DFT results

According to r2SCAN+U, monoclinic LiVMoO₄Cl in P2₁/m, #11 has a field gradient Vzz (Cl) of 9.03 ×10²¹ V/m², a field gradient's asymmetry (Cl) of 0.13, a quadrupole coupling size (Cl) of 17.8 MHz and a highest NQR line (Cl) of 8.95 MHz. According to r2SCAN meta-GGA, tetragonal Rh₂Pt₃ in I4/mmm, #139 has a field gradient Vzz (Rh) of -0.94 ×10²¹ V/m² and a field gradient's asymmetry (Rh) of 0.00. According to r2SCAN meta-GGA, tetragonal Sc₅Si₂Sb in I4/mcm, #140 has a field gradient Vzz (Si) of 2.80 ×10²¹ V/m², a field gradient's asymmetry (Si) of 0.23, a field gradient Vzz (Sb) of 5.41 ×10²¹ V/m², a field gradient's asymmetry (Sb) of 0.00, a quadrupole coupling size (Sb) of 71.0 MHz and a highest NQR line (Sb) of 21.3 MHz. According to r2SCAN+rVV10, orthorhombic InAsSe in Pnma, #62 has a field gradient Vzz (In) of -15.3 ×10²¹ V/m², a field gradient's asymmetry (In) of 0.67, a quadrupole coupling size (In) of 286 MHz, a highest NQR line (In) of 45.8 MHz, a field gradient Vzz (As) of -11.6 ×10²¹ V/m² and a field gradient's asymmetry (As) of 0.87. At the r2SCAN meta-GGA level, Ru2B3 in P63/mmc shows a field gradient Vzz (Ru) of -3.32 ×10²¹ V/m², a field gradient's asymmetry (Ru) of 0.00, a quadrupole coupling size (Ru) of 37.0 MHz and a highest NQR line (Ru) of 11.1 MHz. According to r2SCAN+rVV10, orthorhombic CsRb₂GaBi₂ in Ibam, #72 has a field gradient Vzz (Cs) of -13.9 ×10²¹ V/m², a field gradient's asymmetry (Cs) of 0.12, a quadrupole coupling size (Cs) of 1.15 MHz, a highest NQR line (Cs) of 0.247 MHz, a field gradient Vzz (Rb) of -5.42 ×10²¹ V/m² and a field gradient's asymmetry (Rb) of 0.39. At the r2SCAN meta-GGA level, Y3AuAl3Ge2 in P-62m shows a field gradient Vzz (Ge) of -10.7 ×10²¹ V/m², a field gradient's asymmetry (Ge) of 0.00, a quadrupole coupling size (Ge) of 50.7 MHz and a highest NQR line (Ge) of 8.45 MHz. At the r2SCAN meta-GGA level, cubic La₄RhAl₁₂ in Im3̄m, #229 shows a field gradient Vzz (La) of 4.02 ×10²¹ V/m², a field gradient's asymmetry (La) of 0.00, a quadrupole coupling size (La) of 20.0 MHz, a highest NQR line (La) of 4.29 MHz and a field gradient Vzz (Rh) of 0.00 ×10²¹ V/m². At the r2SCAN+rVV10 level, monoclinic C₁₄H₁₂N₆O₆Zn in P2₁/c, #14 shows a field gradient Vzz (Zn) of -4.96 ×10²¹ V/m², a field gradient's asymmetry (Zn) of 0.50, a quadrupole coupling size (Zn) of 14.6 MHz and a highest NQR line (Zn) of 4.20 MHz. According to r2SCAN meta-GGA, rhombohedral Hf₅In₂C₃ in R3̄m, #166 has a field gradient Vzz (In) of -25.6 ×10²¹ V/m², a field gradient's asymmetry (In) of 0.00, a quadrupole coupling size (In) of 478 MHz and a highest NQR line (In) of 79.7 MHz. At the r2SCAN meta-GGA level, orthorhombic Ba₆NiAu₂ in Pnnm, #58 shows a field gradient Vzz (Ni) of -0.50 ×10²¹ V/m², a field gradient's asymmetry (Ni) of 0.24, a quadrupole coupling size (Ni) of 1.95 MHz and a highest NQR line (Ni) of 0.982 MHz. According to r2SCAN meta-GGA, Zr3NiPt2Ga2Al in Amm2 has a field gradient Vzz (Ni) of 2.39 ×10²¹ V/m², a field gradient's asymmetry (Ni) of 0.62, a quadrupole coupling size (Ni) of 9.37 MHz, a highest NQR line (Ni) of 4.98 MHz, a field gradient Vzz (Ga) of -2.49 ×10²¹ V/m² and a field gradient's asymmetry (Ga) of 0.09. According to r2SCAN+rVV10, tetragonal Ba₄Sb₂O in I4mm, #107 has a field gradient Vzz (O) of 3.26 ×10²¹ V/m², a field gradient's asymmetry (O) of 0.00, a quadrupole coupling size (O) of 2.02 MHz and a highest NQR line (O) of 0.605 MHz. According to r2SCAN+rVV10, monoclinic Rb₂NaAcCl₆ in P2₁/c, #14 has a field gradient Vzz (Rb) of -1.77 ×10²¹ V/m², a field gradient's asymmetry (Rb) of 0.36, a quadrupole coupling size (Rb) of 5.72 MHz, a highest NQR line (Rb) of 2.92 MHz, a field gradient Vzz (Na) of 0.15 ×10²¹ V/m² and a field gradient's asymmetry (Na) of 0.84. According to r2SCAN meta-GGA, YScMg2 in P4/mmm has a field gradient Vzz (Mg) of -0.07 ×10²¹ V/m², a field gradient's asymmetry (Mg) of 0.00, a quadrupole coupling size (Mg) of 0.327 MHz and a highest NQR line (Mg) of 0.098 MHz. At the r2SCAN+rVV10 level, AsSAt in P21/c shows a field gradient Vzz (As) of -14.5 ×10²¹ V/m², a field gradient's asymmetry (As) of 0.07, a quadrupole coupling size (As) of 109 MHz, a highest NQR line (As) of 54.5 MHz, a field gradient Vzz (S) of -16.5 ×10²¹ V/m² and a field gradient's asymmetry (S) of 0.67.